InGaZnO4 in a low-density amorphous state at 5.53 g/cm³, 24 Zn atoms, quenched, defect-free, sample ID 5 by r2SCAN (remark: such values missed their lab check; a learned potential made the glass) → mean abs(C_Q) of Zn-67 over all sites 24.7 MHz, ⁶⁷Zn QCC C_Q (mean magnitude over the 16 atoms with oxygen coordination number 4) 23.4 MHz, ⁶⁷Zn QCC C_Q (mean magnitude over the 6 atoms with oxygen coordination number 5) 22.3 MHz
α-cristobalite SiO2(101) with 4.9 single silanols per nm², C atom (in a molecule with no bond to the surface; bonded to N and 3 C; one of 2 alike) of intact adsorbed SiH2(NHtBu)2, coverage 0.61 per nm² by r2SCAN+rVV10 → C-N bond distance 1.49 angstrom, C-C bond distance 1.53 angstrom, vertical distance above the highest heavy atom of the adsorbate-free surface 2.2 angstrom